First-principles data

compound & case & functional & calculated smallest direct gap [eV] \\
\hline
Re2MoS5Se & sheet & DFT (PBEsol) & 0.527 \\